DFT results

1. Hf5Mn4Co [P4/mmm]: MACE-MPA-0 (machine-learned potential) energy of formation -0.24 eV per atom